{"formula": "aqueous cleavage of the Ga-O bond of [Ga(OH)3-OSi(OH)3]⁻ (a cluster model of a silicate of Ga) by F⁻", "case": "3 additional explicit waters, etchant concentration 1 mol/L, via initial coordination of the entering group to the metal", "xc": "ωB97M-V/C-PCM//B3LYP-D4", "remark": "this method missed its lab check; continuum solvation is poor at so high a charge; includes the metal's uptake of water; the metal may hold too few waters; forms with a further bridge, which can be much lower, were left out", "Gibbs free energy change from the separated reactants to the product complex at 25 °C [kJ/mol]": 29.3}
{"formula": "wurtzite aluminum nitride", "sg": "P63mc", "case": "Pt atom occupying an Al lattice site, total spin moment of 1 μB in the -2 charge state and 0 μB in the -3 charge state", "xc": "r2SCAN meta-GGA", "remark": "such values missed their lab check", "PL band width W(0 K) for hole capture by the -3 state [eV]": 0.40}